Simulation summary

compound, system, theory, vibrational zero-point energy [eV]
gaseous SnMe4⁺, "doublet, cation of: tetramethyltin", ωB97X-D3(BJ), 3.868
gaseous Ge(SiH3)3, name: tris(silyl)germanium, ωB97X-D3(BJ), 2.064